Calculated properties

alpha-quartz SiO2 (P3221), Os on Si's site, charge +1, spin 1/2, about C2 symmetry, nucleus: Os with 4 O at 1.80 to 1.83 Å, part of the defect and with the most spin
functional: HSE
remark: transition-metal guests' couplings missed their lab check; much of the isotropic part may be the PAW potential's error; the PAW potential made test molecules' isotropic parts too large; the orbital term is left out, and may be large; the isotropic part lacks core polarization; in a test radical the isotropic part was over 25% off the all-electron value
isotropic hyperfine interaction constant for the osmium-189 nucleus: -469 MHz